DFT results

Task: estimate the transition-state theory on RPBE//r2SCAN+rVV10 result for the etch step Cl2(g) → Cl (held as an anion, near the surface but with no covalent bond to it) + Cl (on the site's own Si and its neighbour Si), with the surface's Si-Si (the named bond) parted (the first reaction of Cl2 near the Si-Si dimer bond of (*Si)2(*SiCl)SiCl) on Si(100)-(2×1), with one Cl on each dimer atom (1.18 nm² cell) (remark: r2SCAN+rVV10 missed its lab check on barriers; another bond may react more easily).
Answer: log10 of the rate per empty site in s⁻¹ for gas-phase reactant at 1 Torr crossing the barrier at 25 °C -20.0, log10 of the rate per empty site in s⁻¹ for gas-phase reactant at 1 Torr crossing the barrier at 250 °C -10.3 and log10 of the rate per empty site in s⁻¹ for gas-phase reactant at 1 Torr crossing the barrier at 600 °C -5.1

Task: estimate the transition-state theory on HSE06-D3(BJ)//r2SCAN+rVV10 result for the ligand transfer F* + SiCl4 → Cl* + SiFCl3, which hands Cl to a top Sn atom (originally bonded to 6 F) on (001)-oriented SnF4 surface (periodic surface cell, 1.65 nm² in area) (remark: r2SCAN+rVV10 missed its lab check on barriers).
Answer: log10 of the rate per empty site in s⁻¹ for gas-phase reactant at 1 Torr crossing the barrier at 150 °C -9.3, log10 of the rate per empty site in s⁻¹ for gas-phase reactant at 1 Torr crossing the barrier at 250 °C -7.4, log10 of the rate per empty site in s⁻¹ for gas-phase reactant at 1 Torr crossing the barrier at 350 °C -6.1, log10 of the unimolecular rate constant in s⁻¹ at 150 °C, adsorbed state to transition state -1.3, log10 of the unimolecular rate constant in s⁻¹ at 250 °C, adsorbed state to transition state 1.2 and log10 of the unimolecular rate constant in s⁻¹ at 350 °C, adsorbed state to transition state 2.9